DFT results

DFT-PBEsol predicts that a Sr dopant on a La site (Sr_La) (next to 4 Al and 4 Mg) in Al₂La₃Mg (P-3m1) (1 out of 18) has an electronic density of states near the Fermi level (within about 0.4 eV) of 0.763 states/eV per atom.